With DFT (r2SCAN), we obtain for orthorhombic Y₃Pd₄Ga₄ (Immm, no. 71) a 44 component of the elastic stiffness tensor in Voigt notation of 11.3 GPa, a 55 component of the elastic stiffness tensor in Voigt notation of 4.1 GPa and a 66 component of the elastic stiffness tensor in Voigt notation of 65.6 GPa.

Calculations on MgNiIr4Ga2 (P4/mmm) with DFT (r2SCAN) yield a 11 component of the elastic stiffness tensor in Voigt notation of 404 GPa, a 12 component of the elastic stiffness tensor in Voigt notation of 126 GPa, a 13 component of the elastic stiffness tensor in Voigt notation of 173 GPa, a 33 component of the elastic stiffness tensor in Voigt notation of 342 GPa, a 44 component of the elastic stiffness tensor in Voigt notation of 138 GPa and a 66 component of the elastic stiffness tensor in Voigt notation of 86.0 GPa.

With DFT (r2SCAN), we obtain for YSc2Zn9 (R-3m) a 11 component of the elastic stiffness tensor in Voigt notation of 156 GPa, a 12 component of the elastic stiffness tensor in Voigt notation of 59.6 GPa, a 13 component of the elastic stiffness tensor in Voigt notation of 55.4 GPa, a 33 component of the elastic stiffness tensor in Voigt notation of 173 GPa, a 44 component of the elastic stiffness tensor in Voigt notation of 58.6 GPa and a 14 component of the elastic stiffness tensor in Voigt notation of 0.3 GPa.

With r2SCAN+rVV10, we obtain for GeAs4Se7 (P-3m1) a 11 component of the elastic stiffness tensor in Voigt notation of 117 GPa, a 12 component of the elastic stiffness tensor in Voigt notation of 30.5 GPa, a 13 component of the elastic stiffness tensor in Voigt notation of 21.0 GPa, a 33 component of the elastic stiffness tensor in Voigt notation of 43.5 GPa, a 44 component of the elastic stiffness tensor in Voigt notation of 21.3 GPa and a 14 component of the elastic stiffness tensor in Voigt notation of 9.4 GPa.

Calculations on Mg2Co (Fddd) with DFT (r2SCAN) yield a 44 component of the elastic stiffness tensor in Voigt notation of 29.7 GPa, a 55 component of the elastic stiffness tensor in Voigt notation of 21.5 GPa and a 66 component of the elastic stiffness tensor in Voigt notation of 43.1 GPa.

With DFT (r2SCAN), we obtain for hexagonal Hf₂Mn₁₂P₇ (P6̄, no. 174) a 11 component of the elastic stiffness tensor in Voigt notation of 221 GPa, a 12 component of the elastic stiffness tensor in Voigt notation of 35.0 GPa, a 13 component of the elastic stiffness tensor in Voigt notation of 60.4 GPa, a 33 component of the elastic stiffness tensor in Voigt notation of 177 GPa and a 44 component of the elastic stiffness tensor in Voigt notation of 104 GPa.

Calculations on La8Ga2Ge (C2/m) with DFT (r2SCAN) yield a 11 component of the elastic stiffness tensor in Voigt notation of 50.7 GPa, a 12 component of the elastic stiffness tensor in Voigt notation of 23.5 GPa, a 13 component of the elastic stiffness tensor in Voigt notation of 28.0 GPa, a 22 component of the elastic stiffness tensor in Voigt notation of 68.6 GPa, a 23 component of the elastic stiffness tensor in Voigt notation of 42.0 GPa and a 33 component of the elastic stiffness tensor in Voigt notation of 50.1 GPa.

Calculations on triclinic Mn(H₂PO₄)₂·4H₂O (P1̄, no. 2) with r2SCAN+U+rVV10 yield a 24 component of the elastic stiffness tensor in Voigt notation of -0.6 GPa, a 25 component of the elastic stiffness tensor in Voigt notation of 3.4 GPa, a 26 component of the elastic stiffness tensor in Voigt notation of 7.4 GPa, a 34 component of the elastic stiffness tensor in Voigt notation of -2.4 GPa, a 35 component of the elastic stiffness tensor in Voigt notation of 2.2 GPa and a 36 component of the elastic stiffness tensor in Voigt notation of -1.6 GPa.